DFT results

[r2SCAN+rVV10] C12H17ClN3O6 (Fdd2): electron effective mass = 8.30 m_e
[r2SCAN+U] huntite-type ErFe3(BO3)4 (R32, No. 155): electron effective mass = 27.00 m_e
[r2SCAN+rVV10] Ba2ScTaSe6 (Fm-3m): electron effective mass = 0.24 m_e
[r2SCAN+rVV10] C26H18N8O6 (P-1, No. 2): electron effective mass = 7.60 m_e
[r2SCAN] KLaMo2O8 (P-3m1, No. 164): electron effective mass = 2.20 m_e
[r2SCAN+rVV10] C22H16CoN14S2 (P-1, No. 2): electron effective mass = 22.00 m_e
[r2SCAN] MgZrN2 (R-3m): electron effective mass = 0.39 m_e
[r2SCAN+U] CrOF3 (P41, No. 76): electron effective mass = 9.90 m_e